Computed values

BaHgSiTe4 (space group I-4) by r2SCAN+rVV10 => density 5.86 g/cm³, cohesive energy 3.25 eV/atom
ZrCr2B6 (space group P6/mmm, No. 191) by DFT-r2SCAN => density 5.55 g/cm³, energy above competing phases 40 meV/atom, cohesive energy 6.08 eV/atom, states at Fermi level 0.30 per eV per atom
SrP4O11 (space group C2, No. 5) by DFT-r2SCAN => density 2.70 g/cm³, cohesive energy 5.35 eV/atom
Ni4PdPt (space group P4/mmm, No. 123) by DFT-r2SCAN => density 12.13 g/cm³, energy above competing phases 24 meV/atom, cohesive energy 4.77 eV/atom, states at Fermi level 1.26 per eV per atom
La4RhGe2 (space group I-42d, No. 122) by DFT-r2SCAN => density 6.69 g/cm³, energy above competing phases 56 meV/atom, cohesive energy 4.97 eV/atom, states at Fermi level 0.45 per eV per atom
perovskite KNiF3 (space group Pm-3m) by DFT-r2SCAN => density 3.99 g/cm³, energy above competing phases -32 meV/atom, cohesive energy 4.27 eV/atom; vs measured: density 3.978 g/cm³ (perovskite, 298 K, X-ray density, X-ray powder diffraction)
SrZrAs2 (space group R-3m, No. 166) by DFT-HSE06 => density 5.50 g/cm³, energy above competing phases -45 meV/atom
B2 LuMg (space group Pm-3m, No. 221) by DFT-PBE => density 6.40 g/cm³, energy above competing phases -3 meV/atom, cohesive energy 2.87 eV/atom, states at Fermi level 1.17 per eV per atom
Lu2CdTiO6 (space group R3, No. 146) by DFT-r2SCAN => density 7.88 g/cm³, energy above competing phases 40 meV/atom, cohesive energy 6.29 eV/atom
M'-lutetium tantalate by DFT-r2SCAN => density 9.77 g/cm³, cohesive energy 7.47 eV/atom; vs measured: LuTaO4 (phase not stated): density 9.75 g/cm³
LuThPt2 (space group Pmmn, No. 59) by DFT-r2SCAN => density 14.54 g/cm³, energy above competing phases 7 meV/atom, cohesive energy 6.76 eV/atom, states at Fermi level 0.60 per eV per atom
OsBeB3 (space group R3m) by DFT-PBE => density 8.99 g/cm³, energy above competing phases 263 meV/atom, cohesive energy 6.08 eV/atom, states at Fermi level 0.54 per eV per atom